Task: estimate the r2SCAN+rVV10 result for wurtzite AlN doped with 41.7% Cr on the cation sites (no applied stress, one quasirandom Al₂₈Cr₂₀N₄₈ supercell, single-domain homogeneous reversal by way of the h-BN-type structure) (remark: not checked against measurements; an electronic state is unsure; a structure has almost no gap, so the k-mesh may be too coarse).
Answer: energy barrier for polarization reversal 18.9 meV per formula unit and energy difference between the reversed and initial states at fixed dopant positions -3.4 meV per formula unit

Task: estimate the scalar-relativistic MP2 result for an isolated pair of neutral P and Mo atoms (lowest electronic state found, relative to the separate atoms) (remark: not checked against measurements; less sure, as one determinant describes the pair poorly).
Answer: two-body interaction energy at 1.1 Å separation 68.04 eV

Q: What does r2SCAN give for a Zn atom (bonded to 4 O; 2.45 Å from the defect) at interstitial H (charge -1; as a hydroxyl; nearest metals Zn at 2.4 Å, Zn at 2.5 Å, In at 2.5 Å, In at 2.9 Å and In at 3.3 Å) in In-Ga-Zn oxide (amorphous, 5:1:3 metal atomic ratio) (remark: not checked against measurements; a learned potential made the glass; it may ionize in a larger cell; metals trap two of the electrons, and in HSE06 such forms are almost never as stable as charge +1; includes a lasting rearrangement of the glass; without the cell's charged background, about 0.2 eV higher per unit of positive charge; with the core hole its sign may differ)?
A: The initial-state Zn 1s binding energy relative to the average for zinc in the defect-free film is 0.36 eV and the initial-state zinc 1s core-electron binding energy minus that of the same atom without the defect is 0.14 eV.

Task: estimate the transition-state theory with Eckart tunneling on r2SCAN-D4//ωB97X-D3(BJ) result for the gas-phase protolysis RhH(CO)4 + HI → RhI(CO)4 + H2 (remark: the same calculation in ωB97M-V missed its lab check on rates).
Answer: log10(k_∞/cm³ molecule⁻¹ s⁻¹) at 100 °C -27.1, log10(k_∞/cm³ molecule⁻¹ s⁻¹) at 200 °C -24.0, log10(k_∞/cm³ molecule⁻¹ s⁻¹) at 300 °C -22.0 and log10(k_∞/cm³ molecule⁻¹ s⁻¹) at 400 °C -20.6

Q: What does r2SCAN-D4//rev-vdW-DF2 give for solid Zn(C9H16NO2)2 (C9H16NO2 has SMILES COCCCN=C(C)C=C(C)[O-]) (crystal of discrete molecules packed in P2/c, 2 f.u. in the primitive cell) (remark: the same calculation in rev-vdW-DF2 missed its lab check on differences between like compounds)?
A: The static-lattice sublimation energy is 158.6 kJ mol⁻¹, the latent heat of sublimation at 298 K is 154.3 kJ mol⁻¹ and the D4 contribution to ΔE_sub (static) is 96.0 kJ mol⁻¹.

Q: What does r2SCAN give for an O atom (bonded to 2 In, 1 Ga and 1 Zn; 2.66 Å from the defect) at interstitial H (charge -1; as H on metal; nearest metals Ga at 1.6 Å, In at 2.5 Å, In at 2.5 Å, Zn at 2.6 Å and Ga at 2.6 Å) in a-InGaZnO₄ at a low density of 5.53 g/cm³ (remark: not checked against measurements; a learned potential made the glass; usually not the lowest form at this charge; without the cell's charged background, about 0.2 eV higher per unit of positive charge; with the core hole its sign may differ)?
A: The initial-state O 1s binding energy relative to the average for oxygen in the defect-free film is -0.08 eV and the initial-state oxygen 1s core-electron binding energy minus that of the same atom without the defect is -0.10 eV.

Q: What does r2SCAN+rVV10 give for the reaction H* + H* → H2(g) (recombinative desorption) at facing atoms of two dimer rows (Si-H and Ge-H) on clean Si(001)-(2×1) apart from the reaction site (periodic surface cell, 2.36 nm²) (remark: a bare dimer is flat rather than buckled in some state; a state with two lone dangling bonds may have a lower, spin-polarized form)?
A: The ZPE(separated products) − ZPE(initial state) is -0.15 eV.

Task: estimate the optB88-vdW//rev-vdW-DF2 result for SiH₂Br* → SiHBr* + H* on the Si-terminated TaSi₂(101̄2) surface (remark: not checked against measurements; the surface itself rearranges).
Answer: reaction energy at infinite separation of the adsorbed species -0.44 eV

Task: estimate the r2SCAN+rVV10//rev-vdW-DF2 result for adsorbed C2 on Al/Ni-terminated NiAl(110) (remark: the same calculation in rev-vdW-DF2 missed its lab check).
Answer: formation energy ΔE_f with respect to gaseous CH₄ and H₂ 3.95 eV

Q: What does HSE06 give for Ag at an interstitial site (Agᵢ) in beta-silicon nitride [#176] (ground-state structure at each charge state q) (remark: not checked against measurements)?
A: The V_rel (q = -1, E_F = VBM) is 5.1 Å^3, the Ω_rel for q = -1 with E_F at the conduction-band minimum is 2.9 Å^3, the dE_f/dε_∥ ((001) biaxial strain, tension positive, charge state -1, E_F = E_VBM) is -143 meV/%, the strain derivative of the defect formation energy for uniaxial stress along [100] (tensile strain positive), charge state -1, E_F at the VBM, minimum over defect orientations is -113 meV/% and the max. dE_f/dε over orientations (uniaxial stress ∥ [100], tensile ε > 0, q = -1, E_F = E_VBM) is 0 meV/%.

Q: What does ωB97X-D3(BJ) give for gaseous WH2Cl4⁻ (doublet, anion of: tetrachlorodihydridotungsten)?
A: The ZPE is 0.554 eV, the harmonic wavenumber of the lowest-frequency vibration is 81 1/cm and the largest harmonic wavenumber is 2134 1/cm.

Q: What does transition-state theory on RPBE with r2SCAN+rVV10's prefactor give for a single Cu adatom on Ta(110) with W in a quarter of its top layer (remark: not checked against measurements; the added element's arrangement is assumed)?
A: The k_hop per path along the easiest direction (T = 25 °C) is 73000 s⁻¹, the k_hop per path along the easiest direction (T = 100 °C) is 2.2e+06 s⁻¹, the k_hop per path along the easiest direction (T = 250 °C) is 1e+08 s⁻¹ and the k_hop per path along the easiest direction (T = 400 °C) is 8.9e+08 s⁻¹.

Task: estimate the B3LYP-D4/C-PCM result for the second transition state in the aqueous oxidation of the Ge-Si bond of Ge(OH)3-SiH3 (a cluster model of SiGe) by peracetic acid (3 further explicit waters, etchant at 1 mol/L, multistep oxidation; at this point: H transfer).
Answer: Ge–Si distance to the leaving group 2.444 Å and magnitude of the imaginary vibrational frequency 653 1/cm

Task: estimate the HSE06 result for the F dopant at the O site of amorphous Ga-Zn-O with cation ratio Ga:Zn = 5:1 (O site, pre-defect bonds to Ga of 1.85/1.85/1.89 Å, E_F = E_C, vs. ½F₂ and ½O₂) (remark: a learned potential made the glass; not checked against measurements; one site in one model; the ion has left its site, so it's more like an interstitial near a neutral vacancy).
Answer: energy required to form the defect in charge state -1 0.28 eV

Q: What does CCSD(T)//ωB97X-D3(BJ) give for the GaI + I⁺ + 2e⁻ channel in the electron ionization of gas-phase GaI₂ (remark: not checked against measurements)?
A: The thermodynamic threshold (T = 0 K) is 11.22 eV.

Q: What does HSE06 give for Pd on Hf's site in monoclinic HfO2 [P21/c] (net spin 1 μB at charge -1 and 0 μB at charge -2, in a metastable form at charge -1) (remark: such values missed their lab check)?
A: The emission bandwidth at 0 K for electron capture by a center of charge -1 is 0.54 eV.

Task: estimate the PBEsol result for calcium- and zirconium-codoped wurtzite GaN, with 16.7% and 16.7% of cation sites occupied, respectively (stress-free, single Ga₃₂Ca₈Zr₈N₄₈ special quasirandom structure, lowest-barrier path found without constraints for polarization reversal in 48 formula units) (remark: not checked against measurements).
Answer: energy barrier for polarization reversal 62.9 meV per formula unit

Task: estimate the r2SCAN+rVV10 result for an unsupported (211) nanosheet comprising 2 cationic layers of antipolar Pbca-Hf₀.₅Zr₀.₅O₂ (10.0 x 5.2 x 5.1 Å reference cell for hkl, interleaved Hf and Zr planes, uncovered surfaces) (remark: not checked against measurements; it may have no barrier to the lower form; only metastable; the k-mesh can miss a band edge).
Answer: bulk-based electron affinity of the surface with the higher vacuum level 2.91 eV and bulk-referenced electron affinity (lower-vacuum-level side) 2.87 eV

Task: estimate the r2SCAN result for an O atom (bonded to 4 Zn; 3.63 Å from the defect) at interstitial H (charge -1; as a hydroxyl; nearest metals Zn at 2.4 Å, Zn at 2.5 Å, Zn at 2.5 Å, Zn at 2.6 Å and Zn at 2.7 Å) in non-crystalline In-Zn oxide of metal composition In:Zn = 1:5 (remark: not checked against measurements; a learned potential made the glass; metals trap two of the electrons, and in HSE06 such forms are almost never as stable as charge +1; includes a lasting rearrangement of the glass; without the cell's charged background, about 0.2 eV higher per unit of positive charge; with the core hole its sign may differ).
Answer: initial-state O 1s binding energy relative to the average for oxygen in the defect-free film -0.63 eV and initial-state oxygen 1s core-electron binding energy minus that of the same atom without the defect -0.68 eV

Q: What does rev-vdW-DF2 give for the CH₃CH₂CHC adsorbate on a Si/Ti-terminated (131) slab of C54-type TiSi₂ (bulk axes a < b < c) (remark: this method missed its lab check)?
A: The formation energy ΔE_f with respect to gaseous CH₄ and H₂ is 2.64 eV.

Task: estimate the r2SCAN on r2SCAN+rVV10 geometries result for a surface Si atom (bonded to 3 Si, and to Si of the adsorbate; 0.1 Å above the adsorbate-free surface's top heavy atom) beside the adsorbed product of the step Si-H* + SiMe3(NMe2) → Si-SiMe3* + HNMe2 on H-terminated Si(111) (one H per top-layer Si atom) (areal coverage of 0.87 per square nanometer) (remark: the product may have lower forms).
Answer: Si Bader charge (ground state) 0.00 e and final-state partial charge on Si from Bader analysis, including the charge of the core hole -1.53 e

Task: estimate the r2SCAN+rVV10 result for wurtzite GaN doped with 16.7% Gd on the cation sites (uniform switching path through layered-hexagonal, (0001) film, ε_biax = +3%, one quasirandom Ga₄₀Gd₈N₄₈ cell) (remark: this method missed its lab check; real films switch at far lower fields).
Answer: theoretical intrinsic coercivity from the steepest slope of the polarization-reversal path, forward 29.0 MV/cm and theoretical intrinsic coercivity from the steepest slope of the polarization-reversal path, backward 29.1 MV/cm

Task: estimate the HSE06 on r2SCAN geometries result for the O atom (of those within 4 Å) whose 1s level changes most at an O vacancy (charge +2) in non-crystalline Ga-Zn oxide of metal composition Ga:Zn = 1:5 (remark: such values missed their lab check; a learned potential made the glass; some sites include a lasting rearrangement of the glass).
Answer: site-averaged magnitude of C_Q for ¹⁷O (8 sites) 3.37 MHz, minimum magnitude of the ¹⁷O quadrupolar coupling constant C_Q over 8 sites 1.68 MHz, maximum magnitude of the ¹⁷O quadrupolar coupling constant C_Q over 8 sites 5.20 MHz and 1σ spread in the magnitude of C_Q(¹⁷O) across 8 sites 1.34 MHz

Q: What does ωB97M-V/C-PCM//B3LYP-D4 give for the solution-phase reaction HF + GeH₂(OH)(SiH₃) → H₂O + GeH₂F(SiH₃) (solvent: water) (un-ionized molecules at 1 M in pure water, without explicit solvation) (remark: checked against only a few measurements)?
A: The reaction Gibbs energy Δ_rG at 25 °C is -28.4 kJ mol⁻¹.